{"compound": "Bi₂SbSe₄", "space_group": "C2/m", "system": "(201) slab", "method": "r2SCAN+rVV10", "remark": "perhaps lowered by a distortion", "surface energy σ [J m⁻²]": 0.21}
{"compound": "PbCuAsS₃", "space_group": "Pmn2₁", "method": "r2SCAN+rVV10", "shear modulus [GPa]": 19, "modulus of elasticity [GPa]": 48}
{"compound": "YMo2Co10", "space_group": "Immm", "method": "r²SCAN", "shear modulus [GPa]": 73, "modulus of elasticity [GPa]": 192}
{"compound": "ZnGaAsS", "space_group": "R3m", "method": "r2SCAN+rVV10", "lattice contribution to the thermal conductivity along a at 300 K (Boltzmann transport, r2SCAN functional) [W/m-K]": 22.78, "b-axis lattice thermal conductivity at 300 K from the Boltzmann transport equation with r2SCAN [W/m-K]": 22.78, "c-axis κ_lat at 300 K from first-principles Boltzmann transport (r²SCAN) [W/m-K]": 21.67, "mean free path above which phonons carry half of the heat at 300 K (Boltzmann transport, r²SCAN) [nm]": 211.0, "directionally averaged lattice thermal conductivity κ_l at 300 K for a monoisotopic composition (Peierls–Boltzmann equation, r2SCAN) [W/m-K]": 23.06, "four-phonon scattering fraction for heat-carrying modes at 300 K from the Boltzmann transport equation with r2SCAN [%]": 10.0}
{"compound": "stannite-type CuZn₂InS₄", "method": "Boltzmann equation in the hybrid HSE06", "coherence fraction κ_C/κ_L at 300 K (HSE06, BTE) [%]": 1.06, "highest-to-lowest directional ratio of lattice thermal conductivity κ_l at 300 K obtained by solving the BTE with HSE06": 1.01, "κ_L along the lowest-κ direction at 300 K (HSE06, BTE) [W/m-K]": 13.41, "mean relative phonon linewidth at 300 K (HSE06) [%]": 1.9, "average lattice thermal conductivity at 300 K from the Boltzmann transport equation (HSE06) [W/m-K]": 13.45}
{"compound": "ordered InAs₀.₂₅P₀.₇₅", "space_group": "Amm2", "method": "DD-r2SCANH with spin-orbit coupling", "theoretical band gap [eV]": 1.17}
{"compound": "YPd₃S₄", "space_group": "Pm-3n", "system": "(111) slab", "method": "r²SCAN", "work function Φ [eV]": 4.70}
{"compound": "Ca₃Zr₂O₇", "space_group": "Cmcm", "method": "PBE0", "enthalpy of formation [eV per atom]": -3.33}
{"compound": "Cu₂CdSiSeS₃", "space_group": "Cm", "method": "r²SCAN", "LTC in the direction of easiest heat flow at 300 K from the phonon Boltzmann equation at the r2SCAN level [W/m-K]": 4.43}
{"compound": "Ca2Pd3", "space_group": "R-3m", "method": "r2SCAN+rVV10", "calculated density [g/cm^3]": 6.34, "energy relative to the most stable decomposition products [meV atom⁻¹]": 186, "cohesive energy (E_coh) [eV per atom]": 4.04, "Fermi-level density of states [per eV per atom]": 0.48}
{"compound": "Ta₂Cr₂C₃", "space_group": "C2/m", "system": "wavelength: 633, thickness: 10", "method": "PBEsol, for the best-conducting or the mean polarisation", "remark": "above a zero of ε1 at 0.47 eV that is too damped to count", "lowest plasmon energy ħω_p (highest-conductivity or averaged polarization) [eV]": 22.69}
{"compound": "ordered Mg₀.₅Zn₀.₅O", "space_group": "R-3m", "method": "r²SCAN", "lattice contribution to the thermal conductivity along a at 300 K (Boltzmann transport, r2SCAN functional) [W/m-K]": 12.19, "b-axis lattice thermal conductivity at 300 K from the Boltzmann transport equation with r2SCAN [W/m-K]": 12.19, "c-axis κ_lat at 300 K from first-principles Boltzmann transport (r²SCAN) [W/m-K]": 9.80, "mean free path above which phonons carry half of the heat at 300 K (Boltzmann transport, r²SCAN) [nm]": 16.6, "directionally averaged lattice thermal conductivity κ_l at 300 K for a monoisotopic composition (Peierls–Boltzmann equation, r2SCAN) [W/m-K]": 11.69, "four-phonon scattering fraction for heat-carrying modes at 300 K from the Boltzmann transport equation with r2SCAN [%]": 10.0}
{"compound": "Y₄GeTe₃", "space_group": "R-3m", "method": "r2SCAN, from the Fermi surface", "⟨ω_p⟩ [eV]": 3.28}
{"compound": "Ba₃Nb₂O₇", "space_group": "I4/mmm", "method": "HSE", "theoretical band gap [eV]": 0.00}
{"compound": "Ba₂Ga₆O₁₁", "space_group": "Pnnm", "method": "PBE0", "theoretical direct band gap [eV]": 5.36, "theoretical band gap with SOC [eV]": 5.28, "calculated density [g/cm^3]": 5.58, "energy relative to the most stable decomposition products [meV atom⁻¹]": 1}
{"compound": "CrZrO₄", "space_group": "C2/c", "method": "r2SCAN+U", "phonon mean free path at 50% cumulative lattice thermal conductivity at 300 K (BTE, r2SCAN+U) [nm]": 20.0, "four-phonon contribution to the total scattering rate of heat-carrying phonons at 300 K (BTE, r2SCAN+U) [%]": 4.4}